Calculations on the gas-phase reaction InEt2(hmds) + NH3 → InEt2(NH2) + SiMe3(NHSiMe3) (hmds: bis(trimethylsilyl)amido) with transition-state theory on ωB97M-V//PBE0-D3(BJ) (remark: not checked against measurements; the saddle lies below the separated products; the barrier from the reactants' complex may be much higher) yield a common logarithm of the pseudo-unimolecular rate constant in s⁻¹ at 200 °C with the co-reactant at 100 Pa of 0.7, a common logarithm of the pseudo-unimolecular rate constant in s⁻¹ at 300 °C with the co-reactant at 100 Pa of 0.9 and a common logarithm of the pseudo-unimolecular rate constant in s⁻¹ at 400 °C with the co-reactant at 100 Pa of 1.1.
Calculations on the gas-phase reaction HfI4 + Si(NH2)4 → Hf(NHSi(NH2)3)I3 + HI (second reactant: a molecular model of an amino group; surface modeled: silicon nitride) with r2SCAN-D4//ωB97X-D3(BJ) (remark: not checked against measurements; the pair has a much lower bound form, so the molecule may stay on the site instead; the new group bends back onto the metal, which a surface may not allow) yield a ΔHr(T = 298 K) of -16.6 kJ mol⁻¹.
Calculations on the reaction RuCp2* → Ru(cyclo[CCHCHCHCH])(Cp)* + H* on Ru(0001) precovered with 3.8 NH per nm² (1.59 nm² cell) with r2SCAN+rVV10//rev-vdW-DF2 (remark: the same calculation in rev-vdW-DF2 missed its lab check on clean surfaces' barriers) yield a barrier height from the adsorbed reactant to the transition state of 0.32 eV.
With ωB97M-V/C-PCM//B3LYP-D4 with no outer waters, we obtain for [CeF(H2O)7]3+ + F- = [CeF2(H2O)6]2+ + H2O (aqueous) (remark: the same calculation in ωB97M-V/SMD missed its lab check) a log K for binding at 25 °C of 35.3.